| Crystal | Symmetry | Method | Remark | Result |
|---|---|---|---|---|
| LuBr2I | Cmcm | PBEsol | - | harmonic mean of the directional hole effective masses 1.005 m₀; polycrystalline shear modulus in the Voigt-Reuss-Hill approximation 7.37 GPa; isotropic Young's modulus in the Voigt–Reuss–Hill (VRH) scheme 18.82 GPa; ν (Hill average) 0.277; longitudinal wave velocity of the polycrystalline aggregate 1.952 km/s |
| NaRb2TlBr6 | R-3 | r²SCAN+rVV10 | doubtful | harmonic mean of the directional hole effective masses 1.488 m₀ |
| CdHgSTe3Zn2 | Amm2 | HSE06 | - | harmonic mean of the directional hole effective masses 0.202 m₀; energy relative to the composition-weighted average of CdHg3STe3 and CdZn3STe3 in their Amm2 forms 8.329 meV per atom |
| Br5Cd2ClSr | Cm | r2SCAN | doubtful | harmonic mean of the directional hole effective masses 2.636 m₀ |
| OSSrZn | P63mc | r2SCAN | - | harmonic mean of the directional hole effective masses 0.625 m₀ |
| Al2GaN4Y | Pm | r²SCAN+SOC | - | harmonic mean of the directional hole effective masses 2.312 m₀ |
| AlGaN4Sc2 | Pmmm | TASK | - | harmonic mean of the directional hole effective masses 0.359 m₀ |
| ClHNa2O | P21/m | r²SCAN+D3(BJ)-ATM | doubtful | harmonic mean of the directional hole effective masses 2.192 m₀ |